Computed values

We ran LAK on r2SCAN geometries on an In atom (bonded to 6 O at 2.04 to 2.41 Å) in amorphous In-Ga-Zn oxide (In:Ga:Zn = 1:2:1) (defect-free, quenched sample 8) (remark: such values missed their lab check, which had only other elements; a learned potential made the glass) and found that its ¹¹⁵In NMR quadrupolar coupling parameter C_Q is -311 MHz.
When an In atom (bonded to 6 O; 3.39 Å from the defect) at an O vacancy holding one H (charge -1; as H on metal; the missing O was bonded to 1 In and 2 Ga; nearest metals Ga at 1.8 Å, Ga at 2.0 Å, In at 2.4 Å, Ga at 2.8 Å and In at 3.1 Å) in amorphous indium gallium oxide with an atomic In:Ga ratio of 2:1 is calculated with HSE06 on r2SCAN geometries (remark: such values missed their lab check, which had only other elements; a learned potential made the glass; it may ionize in a larger cell; metals trap two of the electrons, and in HSE06 such forms are almost never as stable as charge +1), the ¹¹⁵In NMR quadrupolar coupling parameter C_Q is 152 MHz.
When an In atom (bonded to 5 O; 3.04 Å from the defect) at interstitial H (charge -1; as a hydroxyl; nearest metals Zn at 2.4 Å, Zn at 2.4 Å, Zn at 2.7 Å, Zn at 2.7 Å and Zn at 3.0 Å) in amorphous In-Zn oxide (In:Zn = 1:5) is calculated with HSE06 on r2SCAN geometries (remark: such values missed their lab check, which had only other elements; a learned potential made the glass; it may ionize in a larger cell; metals trap two of the electrons, and in HSE06 such forms are almost never as stable as charge +1; includes a lasting rearrangement of the glass), the ¹¹⁵In NMR quadrupolar coupling parameter C_Q is -183 MHz.
When an In atom (bonded to 5 O and 1 H; to 6 O without the defect; 1.93 Å from the defect) at an O vacancy holding one H (charge +1; as H on metal; the missing O was bonded to 2 In and 2 Zn; nearest metals Zn at 1.7 Å, In at 2.0 Å, In at 2.6 Å, Zn at 2.8 Å and Zn at 3.0 Å) in amorphous In-Ga-Zn oxide (In:Ga:Zn = 5:1:6) is calculated with LAK on r2SCAN geometries (remark: such values missed their lab check, which had only other elements; a learned potential made the glass), the ¹¹⁵In NMR quadrupolar coupling parameter C_Q is -185 MHz.
We ran LAK on r2SCAN geometries on an In atom (bonded to 6 O; 2.56 Å from the defect) at interstitial H (charge -1; as a hydroxyl; nearest metals Ga at 2.5 Å, In at 2.6 Å, Zn at 2.6 Å, Zn at 3.0 Å and In at 3.1 Å) in amorphous In-Ga-Zn oxide (In:Ga:Zn = 3:2:1) (remark: such values missed their lab check, which had only other elements; a learned potential made the glass; it may ionize in a larger cell; metals trap two of the electrons, and in HSE06 such forms are almost never as stable as charge +1; includes a lasting rearrangement of the glass) and found that its ¹¹⁵In NMR quadrupolar coupling parameter C_Q is 119 MHz.
We ran LAK on r2SCAN geometries on an In atom (bonded to 6 O at 2.11 to 2.63 Å) in amorphous In-Ga-Zn oxide (In:Ga:Zn = 4:1:1) (defect-free, quenched sample 5) (remark: such values missed their lab check, which had only other elements; a learned potential made the glass) and found that its ¹¹⁵In NMR quadrupolar coupling parameter C_Q is 197 MHz.
When an In atom (bonded to 6 O; to 5 O without the defect; 3.37 Å from the defect) at an O vacancy holding one H (charge +1; as H on metal; the missing O was bonded to 4 In; nearest metals In at 2.0 Å, In at 2.5 Å, In at 2.6 Å, In at 3.4 Å and In at 4.2 Å) in amorphous In-Ga-Zn oxide (In:Ga:Zn = 10:1:1) is calculated with r2SCAN (remark: such values missed their lab check, which had only other elements; a learned potential made the glass), the ¹¹⁵In NMR quadrupolar coupling parameter C_Q is -235 MHz and the EFG asymmetry parameter η is 0.72.
We ran HSE06 on r2SCAN geometries on an In atom (bonded to 5 O; 3.14 Å from the defect) at an O vacancy with one H 2.1 Å away (charge -1; as H on metal; the missing O was bonded to 2 Ga and 1 Zn; the metals nearest to the vacant site are Ga at 1.4 Å, Ga at 1.4 Å, Zn at 1.9 Å, Ga at 3.8 Å and In at 3.8 Å) in amorphous InGaZnO4 of low density (5.24 g/cm³) (remark: such values missed their lab check, which had only other elements; a learned potential made the glass; metals trap two of the electrons, and in HSE06 such forms are almost never as stable as charge +1) and found that its ¹¹⁵In NMR quadrupolar coupling parameter C_Q is 179 MHz.
When an In atom (bonded to 5 O at 2.05 to 2.39 Å) in amorphous indium zinc oxide with an atomic In:Zn ratio of 5:1 (pristine structure from quench run 3) is calculated with LAK on r2SCAN geometries (remark: such values missed their lab check, which had only other elements; a learned potential made the glass), the ¹¹⁵In NMR quadrupolar coupling parameter C_Q is -322 MHz.
When an In atom (bonded to 6 O at 2.09 to 2.26 Å) in amorphous indium zinc oxide with an atomic In:Zn ratio of 2:1 (pristine structure from quench run 6) is calculated with r2SCAN with semicore states (remark: such values missed their lab check, which had only other elements; a learned potential made the glass), the ¹¹⁵In NMR quadrupolar coupling parameter C_Q is 210 MHz.
We ran LAK on r2SCAN geometries on an In atom (bonded to 6 O; 2.40 Å from the defect) at interstitial H (charge +1; as a hydroxyl; nearest metals Ga at 2.3 Å, In at 2.4 Å, Ga at 2.5 Å, In at 2.7 Å and Ga at 2.8 Å) in amorphous indium gallium oxide with an atomic In:Ga ratio of 1:5 (remark: such values missed their lab check, which had only other elements; a learned potential made the glass; the sign means little, as η is near 1) and found that its ¹¹⁵In NMR quadrupolar coupling parameter C_Q is -231 MHz.
We ran LAK on r2SCAN geometries on an In atom (bonded to 5 O; 3.60 Å from the defect) at an O vacancy holding two H (charge +2; as one H on metal and a hydroxyl; the missing O was bonded to 1 In and 2 Ga; nearest metals Ga at 1.9 Å, Ga at 2.2 Å, In at 2.8 Å, In at 3.4 Å and In at 3.5 Å) in amorphous oxide with a metal composition of In:Ga:Zn = 3:1:1 (remark: such values missed their lab check, which had only other elements; a learned potential made the glass) and found that its ¹¹⁵In NMR quadrupolar coupling parameter C_Q is 57 MHz.